{"compound": "GeLi9Si2", "space_group": "Immm, no. 71", "method": "MACE-MPA-0 (machine-learned potential)", "Hill-averaged shear modulus GH [GPa]": 18.95, "VRH Young's modulus [GPa]": 47.13, "ω_max(Γ) of the simulation cell [cm-1]": 398.9, "Li3Ge–Li3Si mixing energy (Fm-3m endmembers as reference) [meV per atom]": 2.174, "Poisson's ratio (Voigt–Reuss–Hill average)": 0.244, "longitudinal acoustic velocity (polycrystalline average) [km/s]": 5.629}
{"compound": "Al3InN4", "space_group": "Pm-3m", "method": "HSE06", "Hill-averaged shear modulus GH [GPa]": 178.4, "VRH Young's modulus [GPa]": 432.9, "InN–AlN mixing energy (Fm-3m endmembers as reference) [meV per atom]": 275.5, "Poisson's ratio (Voigt–Reuss–Hill average)": 0.213, "longitudinal acoustic velocity (polycrystalline average) [km/s]": 9.444, "isotropic aggregate VS [km/s]": 5.702}